{"formula": "Ag2ZnSnTe4", "sg": "I-4, no. 82", "xc": "the study of doping limits (r²SCAN+rVV10, against HSE06's band edges)", "CBM energy minus n-type Fermi-level pinning energy [eV]": 0.29, "p-type doping limit relative to the valence band maximum [eV]": -0.04}
{"formula": "realgar (As4S4)", "xc": "the study of doping limits (r²SCAN+rVV10, against HSE06's band edges)", "CBM energy minus n-type Fermi-level pinning energy [eV]": 0.25}